formula & space group & case & theory & remark & result & experiment \\
\hline
bcc elemental antimony & - & - & MS2 & - & density of states within about 0.2 eV of the Fermi level 0.584 states/eV per atom; mean Fermi velocity 15.03 10⁵ m/s & - \\
Fe$_7$Ni & Im$\bar{3}$m, #229 & +1.6% (111) biaxial strain, out-of-plane dimension fixed & GGA-PBE & - & density of states within about 0.2 eV of the Fermi level 0.860 states/eV per atom; spin polarisation near the Fermi level -31.09 %; largest spin moment on one atom 2.666 μB; energy relative to the unstrained cell 5.602 meV/atom; mean in-plane stress, positive in tension 5.426 GPa & - \\
Cu$_2$Cl$_3$ & R$\bar{3}$c, #167 & - & revPBE & - & density of states within about 0.2 eV of the Fermi level 1.095 states/eV per atom; spin polarisation near the Fermi level -7.00 %; largest spin moment on one atom 0.056 μB & - \\
WMo$_7$ & P2/m, #10 & (100) biaxial strain, ε = -2.4% & GGA-PBE & - & density of states within about 0.2 eV of the Fermi level 0.622 states/eV per atom & - \\
MnBi & P63/mmc & at 4.5 GPa & revTPSS & - & density of states within about 0.2 eV of the Fermi level 0.438 states/eV per atom; mean Fermi velocity 6.197 10⁵ m/s; spin polarisation near the Fermi level 10.19 %; largest spin moment on one atom 3.367 μB & MnBi (low-temperature phase, NiAs type, P63/mmc) at ambient pressure: ordered moment = 4 μB (for Mn, 10 K, neutron diffraction) \\
CsCl-type ruthenium monoaluminide & - & (111) biaxial strain, ε = +2% & GGA-PBEsol & - & density of states within about 0.2 eV of the Fermi level 0.810 states/eV per atom; mean Fermi velocity 5.459 10⁵ m/s; energy relative to the unstrained cell 14.20 meV/atom; mean in-plane stress, positive in tension 8.369 GPa & - \\
TaTiN$_2$ & P4/mmm, #123 & (001) biaxial strain, ε = +2.4% & LDA & - & density of states within about 0.2 eV of the Fermi level 0.437 states/eV per atom; mean Fermi velocity 8.387 10⁵ m/s; mean in-plane stress, positive in tension 17.89 GPa & - \\
HfNbO4 & P-4m2 & +2% biaxial strain in the (001) plane & r²SCAN & doubtful: the average over energy may be far from the value at the Fermi level itself, and can even change the other way & density of states within about 0.2 eV of the Fermi level 0.656 states/eV per atom & - \\
SrCaIrO4 & I4mm & - & GGA-PBE & - & density of states within about 0.2 eV of the Fermi level 0.478 states/eV per atom; largest spin moment on one atom 0.375 μB & - \\
Ba$_2$RuNbO$_6$ & P4/mmm, #123 & - & GGA-PBEsol & - & density of states within about 0.2 eV of the Fermi level 0.315 states/eV per atom; largest spin moment on one atom 0.713 μB & - \\
MgSc & Pm$\bar{3}$m, #221 & - & LDA & - & density of states within about 0.2 eV of the Fermi level 1.261 states/eV per atom; mean Fermi velocity 3.023 10⁵ m/s & - \\
FePtPdNi & Pmmm, #47 & +2% uniaxial strain parallel to [010] & r²SCAN & - & density of states within about 0.2 eV of the Fermi level 0.548 states/eV per atom; mean Fermi velocity 4.058 10⁵ m/s; spin polarisation near the Fermi level -58.43 %; largest spin moment on one atom 3.573 μB & - \\
CeLaH$_4$ & R$\bar{3}$m, #166 & - & r²SCAN & - & density of states within about 0.2 eV of the Fermi level 0.428 states/eV per atom; spin polarisation near the Fermi level 30.99 %; largest spin moment on one atom 0.925 μB & - \\
WMo4 & Fmmm & +1.8% shear strain between [001] and [010] & rev-vdW-DF2 & - & density of states within about 0.2 eV of the Fermi level 0.598 states/eV per atom & - \\
BaLaMn2Sb4 & I4mm & - & GGA-PBE & - & density of states within about 0.2 eV of the Fermi level 0.561 states/eV per atom; largest spin moment on one atom 3.631 μB & - \\
LaB6 & Pm-3m & at 2 GPa & WC & - & density of states within about 0.2 eV of the Fermi level 0.128 states/eV per atom & - \\
YNbB$_4$ & Pmmm, #47 & - & r²SCAN & - & density of states within about 0.2 eV of the Fermi level 0.129 states/eV per atom & - \\
CaZrPd$_4$Bi$_2$ & R$\bar{3}$m, #166 & - & WC & - & density of states within about 0.2 eV of the Fermi level 0.253 states/eV per atom & - \\
Au2AgCu & Fm-3m & on the lattice of Pt2AgCu & WC & - & density of states within about 0.2 eV of the Fermi level 0.262 states/eV per atom; mean Fermi velocity 13.13 10⁵ m/s & - \\
InGa$_3$N$_3$Sb & P3m1, #156 & (0001) biaxial strain, ε = -0.8% & rVV10 & - & density of states within about 0.2 eV of the Fermi level 0.135 states/eV per atom; energy relative to the unstrained cell 1.944 meV/atom; mean in-plane stress, positive in tension -2.250 GPa & - \\
VSnS$_3$Se & P3m1, #156 & - & r2SCAN+rVV10 & - & density of states within about 0.2 eV of the Fermi level 0.417 states/eV per atom; spin polarisation near the Fermi level 75.35 %; largest spin moment on one atom 1.360 μB & - \\
cubic perovskite CaMoO3 & Pm-3m & at 3 GPa & r²SCAN & - & density of states within about 0.2 eV of the Fermi level 0.344 states/eV per atom & - \\
α-calcium metal & - & - & r²SCAN & doubtful: the average over energy may be far from the value at the Fermi level itself, and can even change the other way & density of states within about 0.2 eV of the Fermi level 1.197 states/eV per atom & - \\
Mo$_3$NbN$_4$ & Pm$\bar{3}$m, #221 & - & rev-vdW-DF2 & doubtful & density of states within about 0.2 eV of the Fermi level 0.588 states/eV per atom & - \\